[DFT-PBEsol] Mg2CdZnO4 [Pm], neutral Mg vacancy (site 1 of 4), 32-atom cell, from the pure elements: defect formation energy = 8.26 eV
[HSE06+D3(BJ)] ordered Hf0.75Ti0.25Se2 [P-3m1, #164], neutral Hf vacancy (V_Hf) (site 2 of 2), 36-atom host supercell, chemical potentials taken from the elemental phases (remark: doubtful: it includes the strain energy of another functional's geometry): defect formation energy = 9.22 eV
[DFT-r2SCAN] Cd3HgSe4 [Pm], neutral Hg vacancy, 32-atom cell, from the pure elements: defect formation energy = 2.68 eV
[DFT-PBEsol] CrPd14Ga [P4/mmm, #123], neutral B interstitial (B_i), 32-atom host supercell, chemical potentials taken from the elemental phases: defect formation energy = -0.94 eV
[r2SCAN+D3(BJ)-ATM+SOC] Ca3Ag2Al7 [R-3m, #166], neutral Ca vacancy (V_Ca) (16-fold site), 48-atom host supercell, chemical potentials taken from the elemental phases: defect formation energy = 2.63 eV
[BEEF-vdW] TiMn2Sb [Fm-3m, #225], neutral Sb vacancy (V_Sb), 32-atom host supercell, chemical potentials taken from the elemental phases (remark: doubtful: it includes the strain energy of another functional's geometry): defect formation energy = 2.15 eV
[DFT-r2SCAN] Pb3CdSn2Se6 [P1, #1], neutral antisite Cd on the Pb sublattice (Cd_Pb) (site 3 of 3), 24-atom host supercell, chemical potentials taken from the elemental phases: defect formation energy = 0.18 eV
[DFT-PBEsol] Na3Ca3AlP4 [P63mc, #186], neutral antisite P on the Al sublattice (P_Al), 44-atom host supercell, chemical potentials taken from the elemental phases: defect formation energy = 2.21 eV
[DFT-HSE06] ordered In0.75Al0.25P0.5As0.5 [C2, #5], neutral As vacancy (V_As), 32-atom host supercell, chemical potentials taken from the elemental phases (remark: doubtful: it includes the strain energy of another functional's geometry): defect formation energy = 3.23 eV
[DFT-HSE06] Sr4Zn3Ge [Pmm2], neutral Ge vacancy, 32-atom cell, from the pure elements (remark: doubtful: it includes the strain energy of another functional's geometry): defect formation energy = 1.60 eV
[r2SCAN+D3(BJ)-ATM] BaCuO2 [P3121, #152], neutral Ba vacancy (V_Ba), 36-atom host supercell, chemical potentials taken from the elemental phases (remark: doubtful: it includes the strain energy of another functional's geometry): defect formation energy = 6.33 eV
[PET-OMat-S (machine-learned potential)] YAl4Sn [F-43m, #216], neutral antisite Y on the Sn sublattice (Y_Sn), 48-atom host supercell, chemical potentials taken from the elemental phases: defect formation energy = -2.09 eV
[OFR2] RuCo7Si8 [R3, #146], neutral Si vacancy (V_Si) (site 4 of 4), 32-atom host supercell, chemical potentials taken from the elemental phases (remark: doubtful: it includes the strain energy of another functional's geometry): defect formation energy = 2.41 eV
[MACE-MPA-0 (machine-learned potential)] Ti2WCo [P4/mmm, #123], neutral Co vacancy (V_Co), 32-atom host supercell, chemical potentials taken from the elemental phases: defect formation energy = 2.06 eV
[DFT (LDA)] ScPtGe [Pnma, #62], neutral Pt self-interstitial (Pt_i), 24-atom host supercell, chemical potentials taken from the elemental phases (remark: doubtful: it includes the strain energy of another functional's geometry): defect formation energy = 0.90 eV
[AM05] ordered Hg0.5Zn0.5Se0.5Te0.5 [P3m1, #156], neutral Zn vacancy (V_Zn) (next to 3 Se and 1 Te), 32-atom host supercell, chemical potentials taken from the elemental phases (remark: doubtful: it includes the strain energy of another functional's geometry): defect formation energy = 2.06 eV
[MACE-MPA-0 (machine-learned potential)] MnCo3Ga2 [Cmmm], neutral Co vacancy (14-fold site), 24-atom cell, from the pure elements: defect formation energy = 0.83 eV
[DFT (LDA)] WMo2Te6 [P-6m2, #187], neutral Te vacancy (V_Te) (site 1 of 3), 36-atom host supercell, chemical potentials taken from the elemental phases (remark: doubtful: it includes the strain energy of another functional's geometry): defect formation energy = 3.25 eV
[DFT-PBEsol] K2PdS2 [Cmc21, #36], neutral Pd self-interstitial (Pd_i), 30-atom host supercell, chemical potentials taken from the elemental phases: defect formation energy = 1.09 eV
[DFT-PBEsol] InBPAs [Pmm2, #25], neutral In vacancy (V_In), 32-atom host supercell, chemical potentials taken from the elemental phases: defect formation energy = -0.27 eV
[DFT-r2SCAN] FeCoNi2 [P4/mmm, #123], neutral antisite Fe on the Ni sublattice (Fe_Ni), 32-atom host supercell, chemical potentials taken from the elemental phases: defect formation energy = 0.36 eV
[DFT-PBEsol] ScGaO3 [R3, #146], neutral Ga self-interstitial (Ga_i), 40-atom host supercell, chemical potentials taken from the elemental phases: defect formation energy = 3.39 eV
[MS0] TiZn6 [R-3m, #166], neutral antisite Ti on the Zn sublattice (Ti_Zn) (next to 3 Ti and 8 Zn), 28-atom supercell, Zn-rich conditions (remark: doubtful: it includes the strain energy of another functional's geometry): defect formation energy = 1.78 eV
[r2SCAN+rVV10] VNi6In [P4/mmm, #123], neutral In vacancy (Vac_In), 32-atom host supercell, chemical potentials taken from the elemental phases: defect formation energy = 2.64 eV
[MACE-MPA-0 (machine-learned potential)] ordered In0.125Ga0.875P0.125Sb0.875 [Cm, #8], neutral Sb self-interstitial (Sb_i), 32-atom host supercell, chemical potentials taken from the elemental phases: defect formation energy = 2.35 eV
[DFT-HSE06] In5GaP2As4 [P3m1, #156], neutral antisite Ga on the In sublattice (Ga_In) (site 2 of 5), 36-atom host supercell, chemical potentials taken from the elemental phases (remark: doubtful: it includes the strain energy of another functional's geometry): defect formation energy = -0.25 eV
[DFT-PBEsol] CaH2CdO2Cl2 [P3m1, #156], neutral antisite Ca on the Cd sublattice (Ca_Cd), 32-atom host supercell, chemical potentials taken from the elemental phases: defect formation energy = -4.27 eV
[DFT-HSE06] ScCu4Ga3O8 [P2/m], neutral O vacancy (site 2 of 4), 32-atom cell, from the pure elements (remark: doubtful: it includes the strain energy of another functional's geometry): defect formation energy = 4.88 eV
[DFT-r2SCAN] NbMo3As6 [Cm, #8], neutral antisite Nb on the Mo sublattice (Nb_Mo) (next to 6 As), 30-atom host supercell, chemical potentials taken from the elemental phases: defect formation energy = -0.39 eV
[LAK] Mg3Y [Pm-3m], neutral Y vacancy, 32-atom cell, Y-rich (remark: doubtful: it includes the strain energy of another functional's geometry): defect formation energy = 2.12 eV
[DFT-HSE06] LaInAl [Pnma, #62], neutral Al vacancy (V_Al), 24-atom host supercell, chemical potentials taken from the elemental phases (remark: doubtful: it includes the strain energy of another functional's geometry): defect formation energy = 1.38 eV
[r2SCAN+SOC] RbNa2Cu3P2 [R-3m, #166], neutral P vacancy (V_P), 32-atom host supercell, chemical potentials taken from the elemental phases (remark: doubtful: it includes the strain energy of another functional's geometry): defect formation energy = 3.36 eV